DFT results

We ran HSE06-D3(BJ) on r2SCAN+rVV10 geometries on one Br atom on free-standing graphene with a four-atom hole (one C and its three neighbours) whose 6 rim atoms each carry one H (remark: r2SCAN+rVV10 missed the one such barrier measured; the atom probably desorbs more easily than it passes; partly strain, at r2SCAN+rVV10's lattice constant) and found that its barrier to pass through the sheet from where it lands is 2.03 eV.
When one N atom on free-standing monolayer h-BN with a six-atom hole (one ring) is calculated with r2SCAN+rVV10 (remark: r2SCAN+rVV10 missed the one such barrier measured; the atom falls into the opening, which then holds it; leaving the opening costs more; changing places with one of the sheet's atoms may be far easier), the barrier to pass through the sheet from where it lands is 0.00 eV.
When one Zr atom on free-standing monolayer 1H-WS2 with two neighbouring empty S columns is calculated with HSE06+rVV10 on r2SCAN+rVV10 geometries (remark: not checked against measurements; a trap on the path costs more to leave; leaving the opening costs more), the barrier to pass through the sheet from where it lands is 3.42 eV.
When one V atom on free-standing monolayer 1H-MoTe2 with two Te vacancies, one in each face and as close as they can be is calculated with rev-vdW-DF2 on r2SCAN+rVV10 geometries (remark: not checked against measurements; leaving the opening costs more), the barrier to pass through the sheet from where it lands is 0.92 eV.
When one Ca atom on a free-standing octahedral (1T) TiS2 monolayer missing one S atom from its upper face is calculated with RPBE on r2SCAN+rVV10 geometries (remark: not checked against measurements), the barrier to pass through the sheet from where it lands (from above) is 2.08 eV and the barrier to pass through the sheet from where it lands (from below) is 2.57 eV.
When one O atom on free-standing monolayer h-BN with a four-atom hole (one N and its three neighbours) whose 6 rim atoms are replaced by O is calculated with RPBE-D3(0) on r2SCAN+rVV10 geometries (remark: r2SCAN+rVV10 missed the one such barrier measured; the top is that of leaving the landing site, not of the opening itself; assumes that the spin changes freely; changing places with one of the sheet's atoms may be far easier; partly strain, at r2SCAN+rVV10's lattice constant), the barrier to pass through the sheet from where it lands is 1.95 eV.
When one V atom on suspended single-layer 1H-MoSe2 with a vacancy cluster of one Mo plus its six nearest-neighbour Se atoms is calculated with r2SCAN+rVV10 (remark: not checked against measurements; the top is a crossing of two electronic states; the empty opening is metastable; a trap on the path costs more to leave; leaving the opening costs more), the barrier to pass through the sheet from where it lands is 0.04 eV.
We ran rev-vdW-DF2 on r2SCAN+rVV10 geometries on one Mn atom on free-standing pristine monolayer h-BN, at 6% biaxial tension (remark: not checked against measurements; assumes that the spin changes freely) and found that its barrier to pass through the sheet from where it lands is 2.69 eV.
When one Zr atom on free-standing graphene with a divacancy rebuilt as three pentagons and three heptagons is calculated with r2SCAN+rVV10 (remark: not checked against measurements; a trap on the path costs more to leave; assumes that the spin changes freely), the barrier to pass through the sheet from where it lands is 4.16 eV.
We ran r2SCAN+rVV10 on one Pb atom on unsupported monolayer 1H-MoS2 with a 21.8° tilt boundary of pentagon-heptagon pairs, Mo-Mo bonded (remark: not checked against measurements) and found that its barrier to pass through the sheet from where it lands is 4.51 eV.
We ran rev-vdW-DF2 on r2SCAN+rVV10 geometries on one Cs atom on free-standing monolayer 1H-WSe2 with two neighbouring empty Se columns (remark: not checked against measurements) and found that its barrier to pass through the sheet from where it lands is 3.59 eV.
When one Zr atom on substrate-free monolayer 1H-MoTe2 with an isolated O_Te point defect in the top Te sublayer is calculated with r2SCAN+rVV10 (remark: not checked against measurements; a trap on the path costs more to leave; from below, a trap on the path costs more to leave; assumes that the spin changes freely), the barrier to pass through the sheet from where it lands (from above) is 2.25 eV and the barrier to pass through the sheet from where it lands (from below) is 0.38 eV.
We ran RPBE on r2SCAN+rVV10 geometries on Sc adatom on a free-standing 1T-TiS2 monolayer with a nearest-neighbour S divacancy across the layer, one vacancy in the top and one in the bottom face (remark: not checked against measurements; the empty opening is metastable; assumes that the spin changes freely) and found that its barrier to pass through the sheet from where it lands is 1.07 eV.
We ran r2SCAN+rVV10 on one O atom on free-standing single-layer 1H-MoS2 with an opposite-face S divacancy of minimal separation (remark: r2SCAN+rVV10 missed the one such barrier measured; bonds of the sheet break open; only between two bound sites, not for getting free; assumes that the spin changes freely; leaving the opening costs more) and found that its barrier to pass through the sheet from where it lands is 1.21 eV.
When a lone Si atom on a single substrate-free layer of pristine 2D h-BN is calculated with HSE06-D3(BJ) on r2SCAN+rVV10 geometries (remark: r2SCAN+rVV10 missed the one such barrier measured; bonds of the sheet break open; the atom probably desorbs more easily than it passes; assumes that the spin changes freely; partly strain, at r2SCAN+rVV10's lattice constant), the barrier to pass through the sheet from where it lands is 5.72 eV.
We ran rev-vdW-DF2 on r2SCAN+rVV10 geometries on one Cr atom on free-standing pristine monolayer h-BN, at 2% biaxial tension (remark: not checked against measurements; assumes that the spin changes freely) and found that its barrier to pass through the sheet from where it lands is 5.33 eV.
When one calcium atom on an unsupported 1H-WS2 monolayer with two neighbouring sulfur vacancies on the upper side is calculated with RPBE on r2SCAN+rVV10 geometries (remark: not checked against measurements), the barrier to pass through the sheet from where it lands (from above) is 7.33 eV and the barrier to pass through the sheet from where it lands (from below) is 7.52 eV.
We ran rev-vdW-DF2 on r2SCAN+rVV10 geometries on one S atom on free-standing monolayer h-BN with a single B vacancy whose 3 rim atoms are replaced by O (remark: r2SCAN+rVV10 missed the one such barrier measured; bonds of the sheet break open; the atom probably desorbs more easily than it passes; partly strain, at r2SCAN+rVV10's lattice constant) and found that its barrier to pass through the sheet from where it lands is 2.35 eV.
When one Br atom on free-standing monolayer h-BN with a four-atom hole (one N and its three neighbours) whose 6 rim atoms each carry one H is calculated with r2SCAN+rVV10 (remark: r2SCAN+rVV10 missed the one such barrier measured; the atom probably desorbs more easily than it passes), the barrier to pass through the sheet from where it lands is 1.79 eV and the barrier to pass through the sheet from its deepest site is 1.83 eV.
We ran r2SCAN+rVV10 on lone Ti atom on a substrate-free pristine 1H-MoSe2 single layer (remark: not checked against measurements; the saddle is unconfirmed; a trap on the path costs more to leave; the highest hop lies on one face, not in the crossing; assumes that the spin changes freely) and found that its barrier to pass through the sheet from where it lands is 0.57 eV.
When one Ta atom on free-standing pristine monolayer h-BN, at 6% biaxial tension is calculated with r2SCAN+rVV10 (remark: not checked against measurements; assumes that the spin changes freely), the barrier to pass through the sheet from where it lands is 1.76 eV.
When one Na atom on free-standing pristine monolayer 1H-WSe2, at 6% biaxial tension is calculated with r2SCAN+rVV10 (remark: not checked against measurements), the barrier to pass through the sheet from where it lands is 2.96 eV.
When one Cs atom on free-standing pristine monolayer InSe is calculated with HSE06+rVV10 on r2SCAN+rVV10 geometries (remark: not checked against measurements), the barrier to pass through the sheet from where it lands is 2.99 eV.
We ran RPBE on r2SCAN+rVV10 geometries on one Cd atom on free-standing monolayer 1H-WSe2 with a vacancy of one W and three of its Se neighbours (cut from the upper face) (remark: not checked against measurements; leaving the opening costs more) and found that its barrier to pass through the sheet from where it lands (from above) is 0.45 eV and its barrier to pass through the sheet from where it lands (from below) is 0.27 eV.
When one Cs atom on free-standing monolayer 1H-MoSe2 with one Mo vacancy is calculated with rev-vdW-DF2 on r2SCAN+rVV10 geometries (remark: not checked against measurements; assumes that the spin changes freely), the barrier to pass through the sheet from where it lands is 4.45 eV.
When one Re atom on suspended monolayer 1H-MoS2 where the two S atoms of one column are both exchanged for O is calculated with RPBE on r2SCAN+rVV10 geometries (remark: not checked against measurements; a trap on the path costs more to leave), the barrier to pass through the sheet from where it lands is 1.84 eV.
When one Zr atom on an ideal, vacancy-free GaSe ML membrane (freestanding) is calculated with r2SCAN+rVV10 (remark: not checked against measurements; the atom pulls one of the sheet's from its place), the barrier to pass through the sheet from where it lands is 2.18 eV.
We ran HSE06+rVV10 on r2SCAN+rVV10 geometries on one Sr atom on free-standing monolayer 1H-MoSe2 with two Se vacancies, one in each face and as close as they can be (remark: not checked against measurements; assumes that the spin changes freely) and found that its barrier to pass through the sheet from where it lands is 2.87 eV.
When one Cd atom on substrate-free monolayer 1H-TaS2 with an isolated O_S point defect in the top S sublayer is calculated with rev-vdW-DF2 (remark: not checked against measurements), the barrier to pass through the sheet from where it lands (from above) is 3.97 eV and the barrier to pass through the sheet from where it lands (from below) is 4.03 eV.
We ran r2SCAN+rVV10 on single Sc atom on free-standing graphene with a six-atom vacancy (one ring removed) whose 6 edge atoms are each terminated by one F (remark: not checked against measurements; a trap on the path costs more to leave; leaving the opening costs more) and found that its barrier to pass through the sheet from where it lands is 0.27 eV.
We ran RPBE-D3(0) on r2SCAN+rVV10 geometries on a single O atom with free-standing graphene containing one Stone-Wales defect (remark: r2SCAN+rVV10 missed the one such barrier measured; bonds of the sheet break open; only between two bound sites, not for getting free; partly strain, at r2SCAN+rVV10's lattice constant) and found that its barrier to pass through the sheet from where it lands is 2.46 eV.
We ran HSE06+rVV10 on r2SCAN+rVV10 geometries on Sr adatom on a free-standing 1T-TiS2 monolayer with a nearest-neighbour S divacancy across the layer, one vacancy in the top and one in the bottom face (remark: not checked against measurements; the empty opening is metastable) and found that its barrier to pass through the sheet from where it lands is 1.78 eV.